Simulation summary

Calculations on Ni₃GeO₈ (R-3m) with r²SCAN yield a ρ of 5.09 g/cc, a formation energy ΔE_cp relative to the most competing phases of 64 meV per atom and a crystal binding energy relative to isolated atoms of 4.44 eV/atom.

Calculations on Ga₂ZnGeN₄ (I-4) with r²SCAN yield a κ_ph,a (300 K, r2SCAN BTE) of 87.99 W/mK, a b-axis κ_l at T = 300 K obtained by solving the BTE with the r²SCAN functional of 87.99 W/mK, a c-axis phonon thermal conductivity κ_ph at T = 300 K (Boltzmann transport equation, r²SCAN meta-GGA) of 85.72 W/mK, a mean free path above which phonons carry half of the heat at 300 K (Boltzmann transport, r²SCAN) of 372.0 nm, an isotopically pure average lattice thermal conductivity at 300 K (r2SCAN, BTE) of 97.98 W/mK and a 4ph scattering rate Γ_4ph normalised by the total rate for heat-carrying modes at 300 K (BTE with r2SCAN force constants) of 3.4 %.

With r2SCAN+rVV10, we obtain for MgPtBi (F-43m) a theoretical VBM–CBM gap of 0.00 eV.

Calculations on CaGeO₃ (I4₁/a) with r²SCAN yield a bulk modulus K of 129 GPa. Measurements on it find a bulk modulus of 124 GPa (garnet).

With PBEsol, with HSE06's band energies, we obtain for Ge₃Si (P-4m2) (carriers: holes, level: full, length: 16, thickness: 5, oxide: 1, gates: 2, supply: 0.7, off: -8) (remark: with a gap too narrow to bar tunnelling) an inverse subthreshold slope of the p-channel FET of 69 mV per decade and a drain-induced barrier lowering (DIBL) of the p-channel transistor of 51 mV/V.

With r2SCAN+rVV10, we obtain for Y5AsTe4 (I4/mmm) a transport spin polarization (negative if minority spins dominate) of 0.00 %, a Fermi velocity (RMS average) of 6.07 10⁵ m/s, a minimum plasma frequency over all directions of 1.55 eV, a resistivity × mean free path (ρλ) of 22.3 10⁻¹⁶ Ω m², a minimum ρλ over the transport axes of 16.1 10⁻¹⁶ Ω m² and a resistivity × electron MFP, worst axis of 97.9 10⁻¹⁶ Ω m².

With r2SCAN, for the best-conducting or the mean polarisation, we obtain for In5GaSn (Pbcm) an energy ħω_pl of the lowest plasma resonance (highest-conductivity or mean polarisation) of 11.67 eV.

Calculations on BaGe₂O₅ (Cmce) with a photodiode's simulation (drift-diffusion, with HSE06's gap and AMSET on r2SCAN's bands) yield a photodiode 3 dB bandwidth of 2.27 GHz, a bandwidth-efficiency product (BEP) of 2.02 GHz, a photocurrent density at saturation of 928.5 A/cm² and a QE at 266 nm of 89 %.